DFT results

## orthorhombic HfZrSi4 in F222
PET-OMat-S (machine-learned potential) results
frequency of the lowest Γ-point optical mode (negative values denote imaginary frequencies): 128.7 cm⁻¹

## tetragonal Pb2GaSbO6 in P4/mmm
PBE results
average volume per atom: 13 Å^3/atom

## rhombohedral Sb2Se2Te in R-3m
PBE+D3(BJ) results
cell length a: 4.109 Å
cell length c: 28.57 Å
D_calc: 6.308 g/cm^3
mean nearest-neighbour distance: 2.880 Å
smallest first-neighbour distance of tellurium: 3.133 Å
longest center-to-vertex distance in the Te coordination polyhedron: 3.133 Å
experiment: a = 4.115 Å (tetradymite type)

## L12 Ni3Ge
PBEsol results
Fermi-surface average of v_F: 1.626 10⁵ m/s

## β1-PdZn
PW91 results
frequency of the lowest Γ-point optical mode (negative values denote imaginary frequencies): 148.8 cm⁻¹

## monoclinic Sr4RuIrO8 in C2/m, (010)-plane biaxial strain: -3%
r2SCAN results
remark: doubtful
magnetic moment: 0.1 Bohr magnetons per atom

## cubic ZnMn2Se4 in Fd-3m
r2SCAN results
density of states N(E) averaged over approximately E_F ± 0.4 eV: 0.344 states/eV per atom
DOS spin polarization near E_F: 98.78 %
maximum atom-resolved spin moment: 3.917 μB

## tetragonal Hf2Sn2PI in P4mm
PET-OMat-S (machine-learned potential) results
frequency of the lowest Γ-point optical mode (negative values denote imaginary frequencies): 56.65 cm⁻¹

## W2MoS3Se3, isolated sheet
PBE0@PBE results
calculated lowest direct band-gap energy E_dir: 2.886 eV

## orthorhombic BaSrZr2O6 in Amm2, uniaxially strained by -0.5% along [001]
SevenNet-l3i5 (machine-learned potential) results
E(ε) − E(0): 0.212 meV per atom
stress along the uniaxial loading direction (positive for tension): -0.893 GPa

## trigonal Sn2S3Se in P3m1
HSE06@PBE results
calculated band-gap energy: 1.4 eV

## orthorhombic K3Ca2SbO6 in Fddd, uniaxially strained by -1.2% along [010]
PBEsol results
longest center-to-vertex distance in the Ca coordination polyhedron: 2.458 Å
average transverse strain: 0.312 %

## hexagonal HCdOF in P63mc
GW (G0W0 from PBE) results
calculated band-gap energy: 4.2 eV

## tetragonal Pb2CoZnSe4 in P4/mmm
PBEsol results
average volume per atom: 27 Å^3/atom

## trigonal CrNbMo2C2 in P3m1
PET-OMat-S (machine-learned potential) results
remark: without LO-TO splitting
highest optical phonon frequency at Γ: 649 cm⁻¹

## rhombohedral lead metaniobate (PbNb2O6) in R3, (0001)-plane biaxial strain: +1%
PBE results
cell length a: 10.74 Å
cell length c: 11.83 Å
D_calc: 6.189 g/cm^3
mean nearest-neighbour distance: 1.974 Å
smallest first-neighbour distance of oxygen: 1.819 Å
longest center-to-vertex distance in the O coordination polyhedron: 2.340 Å
experiment: unstrained PbNb2O6 (phase not stated): density 6.6 g/cm³ (298 K)